Computed values

Formula	Space group	Theory	Result
N₉Pr₅Si₃	Cmce	DFT (r2SCAN)	mean Bader charge (Pr) 1.98 e; mean Bader charge (Si) 3.16 e; mean Bader charge (N) -2.15 e
IrRu₅W₂	Amm2	DFT (r2SCAN)	states at the Fermi level per eV per atom of its element (W 5d) 0.43; states at the Fermi level per eV per atom of its element (Ru 4d) 0.77; states at the Fermi level per eV per atom of its element (Ir 5d) 0.45
YNi6Sn6	Immm	DFT (r2SCAN)	mean Bader basin volume (Y) 15.1 Å³; mean Bader basin volume (Ni) 13.5 Å³; mean Bader basin volume (Sn) 19.9 Å³
Ba₂GeIn	Amm2	DFT (r2SCAN)	resistivity times mean free path along worst axis 190 ×10⁻¹⁶ Ω m²; spin polarisation of current 7 %
Mn₃O₇Zn	R3̄	r²SCAN+U	site moments (Mn) 2.62 μB
FeLa₂Pt₃Si₄	P4̄m2	DFT (r2SCAN)	electrons per atom (filled shells, La 5d) 2.3; band centre from the Fermi level (filled shells, La 5d) -2.94 eV; electrons per atom (filled shells, La 4f) 0.2; band centre from the Fermi level (filled shells, La 4f) -2.11 eV; electrons per atom (filled shells, Fe 3d) 6.7; band centre from the Fermi level (filled shells, Fe 3d) -2.52 eV
As₂LaSc	R3̄m	DFT (r2SCAN)	electrons per atom (filled shells, As 4p) 4.0; band centre from the Fermi level (filled shells, As 4p) -2.05 eV
Bi₃Rb₃Te₈U	R3̄m	r²SCAN+rVV10	field gradient Vzz (Rb) -3.22 ×10²¹ V/m²; field gradient's asymmetry (Rb) 0.39; quadrupole coupling size (Rb) 10.4 MHz; highest NQR line (Rb) 5.32 MHz; field gradient Vzz (Bi) 9.08 ×10²¹ V/m²; field gradient's asymmetry (Bi) 0.59
Sr6PdAu5	Cmmm	DFT (r2SCAN)	absorption of a small sphere in water (400 to 700 nm) 33 μm²/μm³; absorption of a small sphere in water (700 to 1350 nm) 14 μm²/μm³
IrPtZn6	Pmm2	DFT (r2SCAN)	shear modulus 48.7 GPa; Young's modulus 131 GPa; Poisson ratio 0.35; density 11.7 g/cm³; hydrostatic bulk modulus 144 GPa; universal anisotropy index 0.43
Cl₆NaPu	Fm3̄m	r²SCAN+rVV10	formation energy -1.77 eV per atom
AlBi₃S₆	Cmc2₁	r²SCAN+rVV10	hole mass (along c) 0.88 m_e; hole mass (along a) 1.6 m_e; hole mass (along b) 4.0 m_e